{"formula": "Cd₂Zn₂RhY", "sg": "#44", "xc": "LDA (VWN)", "remark": "doubtful: it includes the strain energy of another functional's geometry", "energy relative to the composition-weighted average of YRhZn₄ and YRhCd₄ in their F4̄3m forms [meV atom⁻¹]": 39.08}